Computed values

Crystal; Space group; Case; Theory; Calculated band gap Eg [eV]; lab value
orthorhombic KNOF2; Pnma, no. 62; (100) slab, 13.8 Å film; N12; 3.14; -
RbNaMgO2 (rubidium sodium magnesium oxide); -; thin (001)-oriented layer, about 9 Å thick (on the ordered crystal's own axes), with Tl for the outermost Rb; HSEsol+SOC; 3.13; -
monoclinic Na5AgAs2 (sodium silver arsenide); C2/m, no. 12; -; M06-HF; 4.68; -
rhombohedral Au2SnSb (gold tin antimonide); R-3m, no. 166; (10-10) slab, 11.7 Å film; HSE06; 0.00; -
tetragonal Ra2MgF6 (radium magnesium fluoride); I4/mmm, no. 139; (100) slab, 6.1 Å film; HSE06; 7.26; -
FrCsTeCl6; F-43m; -; LC-ωPBE; 8.11; -
tetragonal GaIn2P2Sb; I-4m2, no. 119; (100) slab, 8.4 Å film; HSE06; 1.15; -
monoclinic Sr5Ca2 intermetallic; C2/c, no. 15; -; v2-sregTM; 0.00; -
monoclinic MoGe2O6; C2/c, no. 15; -; PBEsol+DMFT; 0.50; -
monoclinic Bi2Te2Se; P2_1/m, no. 11; (010) slab, 8.7 Å film; HSE06; 1.14; bulk Bi2Te2Se (R-3m): band gap 0.29 eV (maximum of Bi2Te3-Bi2Se3 alloy series, near this composition)
Sc3BiTe2; I4/mmm; (110) surface, 11.7 Å film; HSE06; 0.00; -
rhombohedral Pb3Nb2O8 (lead niobium oxide); R-3m, no. 166; -; mBJ; 4.00; Pb3Nb2O8 (phase not stated): band gap 2.72 eV
monoclinic La2AgSi2 (lanthanum silver silicide); C2/m, no. 12; -; HSE06; 0.00; -
tetragonal ordered NbW0.8Mo0.2; P4/mmm, no. 123; -; HISS; 0.00; -
tetragonal V4MoMn5 intermetallic; P4/mmm, no. 123; (101) slab, 11.2 Å film; r2SCAN; 0.00; -
rhombohedral CoNi3 intermetallic; R-3m, no. 166; (11-20) slab, 6.1 Å film; HSE06; 0.00; -
Ir3Rh2Cu2; Imm2; -; HSE06; 0.00; -
Na2ThAs2; P-3m1; (10-11) surface, 17.2 Å film; HISS; 0.71; -
cubic TaScCaBaO6; F-43m, no. 216; -; RS-DDH; 5.08; -
RhCo intermetallic; -; thin (110)-oriented layer, about 9 Å thick ({100} on the underlying cubic axes), with Al for the outermost Co; HISS; 0.00; -
tetragonal Ag2WSe4 (silver tungsten selenide); I-42m, no. 121; 2D form, 1 layer; rVV10; 1.10; -
Pd3Sb2; Ibam; -; rMS-RPBEl; 0.00; -
orthorhombic YAlO3 (yttrium aluminum oxide); Pmc2_1, no. 26; -; r2SCAN+D3(BJ)-ATM; 5.03; -
orthorhombic TiMo3 intermetallic; Immm, no. 71; -; HSE06; 0.00; -